Q: What does PBE+D3(BJ) give for a freestanding sheet of Bi1 Sb1 Se1 Te2 (180°-twisted bilayer, Te-on-Bi stacking) (remark: doubtful)?
A: The valence band maximum below the vacuum level is 5.47 eV.

Task: estimate the rev-vdW-DF2 result for a freestanding sheet of Se2 Sn1 (2L, θ = 180°, Se atop Se).
Answer: valence band maximum below the vacuum level 6.11 eV

Task: estimate the r²SCAN result for a freestanding sheet of Mn1 S2 (2L, θ = 180°, S atop S).
Answer: valence band maximum below the vacuum level 5.76 eV

Q: What does SCAN give for a sheet of CdCl2 (two layers, turned 180°, Cl over Cl)?
A: The valence band maximum below the vacuum level is 8.39 eV.

Q: What does HSE06 give for a freestanding sheet of Mo1 S2 (bilayer, 180° twist, S above a hollow site)?
A: The valence band maximum below the vacuum level is 5.87 eV.

Task: estimate the HSE06@PBE result for a freestanding sheet of In1 S1 (bilayer, parallel stacking, S over S).
Answer: valence band maximum below the vacuum level 6.70 eV

Task: estimate the r2SCAN+D3(BJ) result for a freestanding sheet of ordered In<sub>0.5</sub>Ga<sub>0.5</sub>Se (180°-twisted bilayer, Se-on-In stacking) (remark: doubtful).
Answer: valence band maximum below the vacuum level 6.07 eV

Task: estimate the r2SCAN+D3(BJ) result for a freestanding sheet of Ga1 Se1 (bilayer, 180° twist, Se above a hollow site).
Answer: valence band maximum below the vacuum level 5.69 eV

Task: estimate the r²SCAN result for a freestanding sheet of S1 Se1 Zr1 (remark: doubtful).
Answer: valence band maximum below the vacuum level 6.04 eV

Task: estimate the rev-vdW-DF2 result for a freestanding sheet of Mo1 Te2 (bilayer, parallel stacking, Te over Te).
Answer: valence band maximum below the vacuum level 5.05 eV

Task: estimate the LDA result for a freestanding sheet of S1 Te1 W1 (2L, parallel, top-layer S over bottom-layer W) (remark: doubtful).
Answer: valence band maximum below the vacuum level 3.44 eV

Task: estimate the rSCAN result for a freestanding sheet of Bi2 Mn1 Te4.
Answer: valence band maximum below the vacuum level 5.00 eV

Task: estimate the HSE06@PBE result for a freestanding sheet of Mo1 Se2 (180°-twisted bilayer, Se-on-Mo stacking).
Answer: valence band maximum below the vacuum level 5.22 eV

Q: What does PBEsol+D3(BJ)+SOC give for a freestanding sheet of S1 Se1 Sn1 (remark: doubtful)?
A: The valence band maximum below the vacuum level is 6.16 eV.

Task: estimate the LDA result for a freestanding sheet of ordered In<sub>0.5</sub>Ga<sub>0.5</sub>S<sub>0.5</sub>Te<sub>0.5</sub> (2L, parallel, top-layer S over bottom-layer Ga) (remark: doubtful).
Answer: valence band maximum below the vacuum level 4.99 eV

Task: estimate the r2SCAN+D3(BJ) result for a freestanding sheet of Bi1 Sb1 Se2 Te1 (180°-twisted bilayer, Se-on-Te stacking) (remark: doubtful).
Answer: valence band maximum below the vacuum level 5.46 eV

Task: estimate the r²SCAN result for a sheet of Bi2SeTe2 (two layers, parallel, Te over Te) (remark: doubtful).
Answer: valence band maximum below the vacuum level 5.94 eV

Q: What does r2SCAN+rVV10 give for a sheet of PbBr2 (two layers, turned 180°, Br over a deeper Br)?
A: The valence band maximum below the vacuum level is 7.30 eV.

Task: estimate the PBE+D3(BJ) result for a freestanding sheet of In1 Sb1 Se1 Te2 (bilayer, parallel stacking, Te over Te) (remark: doubtful).
Answer: valence band maximum below the vacuum level 5.31 eV

Q: What does r²SCAN give for a freestanding sheet of Se1 Te1 W1 (180°-twisted bilayer, Se-on-Te stacking) (remark: doubtful)?
A: The valence band maximum below the vacuum level is 4.02 eV.

Task: estimate the PBE+D3(BJ) result for a freestanding sheet of Bi2 Se3 (parallel-stacked bilayer with Se directly above non-interfacial Se).
Answer: valence band maximum below the vacuum level 5.55 eV

Task: estimate the rev-vdW-DF2 result for a sheet of Ga2TeSe (two layers, parallel, Te over Se) (remark: doubtful).
Answer: valence band maximum below the vacuum level 5.64 eV

Q: What does r²SCAN give for a sheet of TiS2 (two layers, turned 180°, S over Ti) (remark: doubtful)?
A: The valence band maximum below the vacuum level is 5.94 eV.

Task: estimate the HSE06 result for a freestanding sheet of S2 Zr1 (180°-twisted bilayer, S-on-Zr stacking) (remark: doubtful).
Answer: valence band maximum below the vacuum level 7.03 eV

Task: estimate the LDA result for a freestanding sheet of ordered GaSe<sub>0.5</sub>S<sub>0.5</sub> (bilayer, 180° twist, S above a hollow site) (remark: doubtful).
Answer: valence band maximum below the vacuum level 5.68 eV

Q: What does PBE+D3(BJ) give for a sheet of PtSSe (two layers, parallel, Se over Se) (remark: doubtful)?
A: The valence band maximum below the vacuum level is 5.69 eV.

Task: estimate the LDA result for a freestanding sheet of Pt1 Se2 (parallel-stacked bilayer with Se directly above non-interfacial Se).
Answer: valence band maximum below the vacuum level 4.95 eV

Task: estimate the rSCAN result for a sheet of Cd2AsI (remark: doubtful).
Answer: valence band maximum below the vacuum level 4.42 eV

Task: estimate the LDA result for a freestanding sheet of ordered In<sub>0.5</sub>Ga<sub>0.5</sub>S (bilayer, 180° twist, S above a hollow site) (remark: doubtful).
Answer: valence band maximum below the vacuum level 5.87 eV

Q: What does HSE06 give for a sheet of BiSbTe3 (two layers, turned 180°, Te over Te) (remark: doubtful)?
A: The valence band maximum below the vacuum level is 5.15 eV.

Task: estimate the r2SCAN+D4 result for a sheet of Bi2S3.
Answer: valence band maximum below the vacuum level 6.64 eV

Task: estimate the HSE06@PBE result for a freestanding sheet of Te2 W1 (180°-twisted bilayer, Te-on-W stacking).
Answer: valence band maximum below the vacuum level 4.65 eV